Simulation summary

F_O in ordered Zr0.75Ti0.25O2 (I-42m) (Wyckoff position 8i (0.21, 0.21, 0.16), at the chemical potential limit that most favours the defect) was studied in r2SCAN with HSE06 band edges (remark: further charges may be stable), where its defect formation energy of the +1 charge state for E_F at the valence band edge equals -3.53 eV and its defect formation energy of the 0 charge state for E_F at the valence band edge equals 0.62 eV.